crystal, system, functional, remark, energy of substitution [eV]
Chevrel phase CaMo6Se8, "P_Se defect (next to 1 Ca and 3 Mo), substituted fraction x = 1/16", BLYP, doubtful: it includes the strain energy of another functional's geometry, 0.97